First-principles data

crystal  symmetry  system  theory  remark  result
Re (rhenium)  P6_3/mmc  vacancy-mediated platinum diffusion, substituting for Re, as a complex with a vacant Re site  RPBE on r2SCAN geometries  the same calculation in r2SCAN missed its lab check on differences between solutes  activation energy of diffusion with equilibrium vacancies 5.08 eV; activation energy of diffusion at a fixed vacancy concentration 1.95 eV
NbC (niobium carbide)  Fm-3m  vacancy-mediated bismuth diffusion, Nb-substitutional, in a pair with V_Nb, rich limits at Δμi = 0 or zero vacancy formation energy, whichever is reached first, without other compounds  optB86b-vdW on r2SCAN geometries  the same calculation in r2SCAN missed its lab check; an upper bound; diffusion in real samples may be far faster  activation energy of diffusion with equilibrium vacancies (Nb-rich) 6.90 eV; activation energy of diffusion with equilibrium vacancies (C-rich) 6.78 eV
V2N (divanadium nitride)  P-31m  vacancy-mediated magnesium diffusion, at a V lattice site with a paired V vacancy, rich limits bounded by the pure elements or by spontaneously forming vacancies, no competing compounds included  RPBE on r2SCAN geometries  the same calculation in r2SCAN missed its lab check; diffusion in real samples may be far faster  activation energy of diffusion with equilibrium vacancies (V-rich) 4.86 eV; activation energy of diffusion with equilibrium vacancies (N-rich) 3.59 eV
TiSi (titanium monosilicide)  Pnma  vacancy-mediated niobium diffusion, on the Ti site, paired with a V_Ti, axes b < c < a, rich limits from the pure elements or spontaneous vacancy formation, competing phases ignored  RPBE on r2SCAN geometries  the same calculation in r2SCAN missed its lab check; diffusion in real samples may be far faster  activation energy of diffusion with equilibrium vacancies (Ti-rich) 6.66 eV; activation energy of diffusion with equilibrium vacancies (Si-rich) 5.18 eV
NbN (niobium nitride)  P-6m2  vacancy-mediated zinc diffusion, N-substitutional, in a pair with V_N, rich limits at Δμi = 0 or zero vacancy formation energy, whichever is reached first, without other compounds  PBEsol on r2SCAN geometries  the same calculation in r2SCAN missed its lab check; diffusion in real samples may be far faster  activation energy of diffusion with equilibrium vacancies (Nb-rich) 4.19 eV; activation energy of diffusion with equilibrium vacancies (N-rich) 6.85 eV
ZrSi2  Cmcm  Au migration by the vacancy mechanism, on Zr's site, paired with a vacancy of Zr, axes c < a < b, rich limits set by the pure elements or spontaneous vacancies, ignoring other compounds  r2SCAN  this method missed its lab check; diffusion in real samples may be far faster  activation energy of diffusion with equilibrium vacancies (Zr-rich) 6.61 eV; activation energy of diffusion with equilibrium vacancies (Si-rich) 5.03 eV
TiN (titanium nitride)  Fm-3m  vacancy-mediated osmium diffusion, Ti-substitutional, in a pair with V_Ti, rich limits at Δμi = 0 or zero vacancy formation energy, whichever is reached first, without other compounds  r2SCAN  this method missed its lab check; diffusion in real samples may be far faster  activation energy of diffusion with equilibrium vacancies (Ti-rich) 5.49 eV; activation energy of diffusion with equilibrium vacancies (N-rich) 3.28 eV
OsAl  Pm-3m  vacancy-mediated nickel diffusion, Os-substitutional, in a pair with V_Os, rich limits at Δμi = 0 or zero vacancy formation energy, whichever is reached first, without other compounds  r2SCAN  this method missed its lab check; an upper bound; diffusion in real samples may be far faster  activation energy of diffusion with equilibrium vacancies (Os-rich) 4.33 eV; activation energy of diffusion with equilibrium vacancies (Al-rich) 3.45 eV
AuAl2 (purple plague)  Fm-3m  vacancy-mediated cadmium diffusion, Al-substitutional, in a pair with V_Al, rich limits at Δμi = 0 or zero vacancy formation energy, whichever is reached first, without other compounds  r2SCAN  this method missed its lab check; diffusion in real samples may be far faster  activation energy of diffusion with equilibrium vacancies (Au-rich) 2.17 eV; activation energy of diffusion with equilibrium vacancies (Al-rich) 2.89 eV
IrO2 (iridium oxide)  P4_2/mnm  vacancy-mediated rhodium diffusion, Ir-substitutional, in a pair with V_Ir, rich limits at Δμi = 0 or zero vacancy formation energy, whichever is reached first, without other compounds  PBEsol on r2SCAN geometries  the same calculation in r2SCAN missed its lab check; diffusion in real samples may be far faster  activation energy of diffusion with equilibrium vacancies (Ir-rich) 7.49 eV; activation energy of diffusion with equilibrium vacancies (O-rich) 4.83 eV
Ta2AlC  P63/mmc  Bi migration by the vacancy mechanism, on Al's site, paired with a vacancy of Al  PBEsol on r2SCAN geometries  the same calculation in r2SCAN missed its lab check; may not be converged with the cell's size; diffusion in real samples may be far faster  activation energy of diffusion with equilibrium vacancies (against bulk Al) 3.20 eV
RuSi (ruthenium monosilicide)  Pm-3m  vacancy-mediated antimony diffusion, Si-substitutional, in a pair with V_Si, rich limits at Δμi = 0 or zero vacancy formation energy, whichever is reached first, without other compounds  PBEsol on r2SCAN geometries  the same calculation in r2SCAN missed its lab check; diffusion in real samples may be far faster  activation energy of diffusion with equilibrium vacancies (Ru-rich) 2.25 eV; activation energy of diffusion with equilibrium vacancies (Si-rich) 3.17 eV
NiAl (nickel monoaluminide)  Pm-3m  vacancy-mediated scandium diffusion, Ni-substitutional, in a pair with V_Ni, rich limits at Δμi = 0 or zero vacancy formation energy, whichever is reached first, without other compounds  r2SCAN  this method missed its lab check; an upper bound; diffusion in real samples may be far faster  activation energy of diffusion with equilibrium vacancies (Ni-rich) 3.71 eV; activation energy of diffusion with equilibrium vacancies (Al-rich) 2.65 eV
Zr (zirconium)  P6_3/mmc  vacancy-mediated iridium diffusion, substituting for Zr, as a complex with a vacant Zr site  RPBE on r2SCAN geometries  the same calculation in r2SCAN missed its lab check on differences between solutes  activation energy of diffusion with equilibrium vacancies 2.72 eV; activation energy of diffusion at a fixed vacancy concentration 0.66 eV
IrSi (iridium monosilicide)  Pnma  vacancy-mediated potassium diffusion, substitutional on the Si site, paired with a Si vacancy, b < a < c setting, chemical potentials limited by the elemental phases or spontaneous vacancy formation, competing compounds neglected  r2SCAN  this method missed its lab check; the whole cell distorts, so it may depend on the cell's size; may not be converged with the cell's size; an upper bound; diffusion in real samples may be far faster  activation energy of diffusion with equilibrium vacancies (Ir-rich) 2.30 eV; activation energy of diffusion with equilibrium vacancies (Si-rich) 3.76 eV
Pd2Si  P-62m  Cr migration by the vacancy mechanism, on Pd's site, paired with a vacancy of Pd, rich limits set by the pure elements or spontaneous vacancies, ignoring other compounds  RPBE on r2SCAN geometries  the same calculation in r2SCAN missed its lab check; diffusion in real samples may be far faster  activation energy of diffusion with equilibrium vacancies (Pd-rich) 2.37 eV; activation energy of diffusion with equilibrium vacancies (Si-rich) 1.37 eV
TiB2 (titanium diboride)  P6/mmm  vacancy-mediated iron diffusion, Ti-substitutional, in a pair with V_Ti, rich limits at Δμi = 0 or zero vacancy formation energy, whichever is reached first, without other compounds  RPBE on r2SCAN geometries  the same calculation in r2SCAN missed its lab check; may not be converged with the cell's size; diffusion in real samples may be far faster  activation energy of diffusion with equilibrium vacancies (Ti-rich) 9.81 eV; activation energy of diffusion with equilibrium vacancies (B-rich) 6.70 eV
MoP (molybdenum phosphide)  P-6m2  vacancy-mediated indium diffusion, Mo-substitutional, in a pair with V_Mo, rich limits at Δμi = 0 or zero vacancy formation energy, whichever is reached first, without other compounds  RPBE on r2SCAN geometries  the same calculation in r2SCAN missed its lab check; a structure wasn't relaxed in its final electronic state; a saddle isn't fully relaxed; diffusion in real samples may be far faster  activation energy of diffusion with equilibrium vacancies (Mo-rich) 5.47 eV; activation energy of diffusion with equilibrium vacancies (P-rich) 4.22 eV
Mo2C (dimolybdenum carbide)  Pbcn  vacancy-mediated palladium diffusion, on the Mo site, paired with a V_Mo, axes a < c < b, rich limits from the pure elements or spontaneous vacancy formation, competing phases ignored  optB86b-vdW on r2SCAN geometries  the same calculation in r2SCAN missed its lab check; diffusion in real samples may be far faster  activation energy of diffusion with equilibrium vacancies (Mo-rich) 5.19 eV; activation energy of diffusion with equilibrium vacancies (C-rich) 4.91 eV
TiSi2 (titanium disilicide)  Cmcm  vacancy-mediated lanthanum diffusion, on the Si site, paired with a V_Si, axes a < c < b, rich limits from the pure elements or spontaneous vacancy formation, competing phases ignored  RPBE on r2SCAN geometries  the same calculation in r2SCAN missed its lab check; diffusion in real samples may be far faster  activation energy of diffusion with equilibrium vacancies (Ti-rich) -0.09 eV; activation energy of diffusion with equilibrium vacancies (Si-rich) 0.60 eV
Os (osmium)  P6_3/mmc  vacancy-mediated gold diffusion, substituting for Os, as a complex with a vacant Os site  PBEsol on r2SCAN geometries  the same calculation in r2SCAN missed its lab check on differences between solutes  activation energy of diffusion with equilibrium vacancies 6.12 eV; activation energy of diffusion at a fixed vacancy concentration 2.64 eV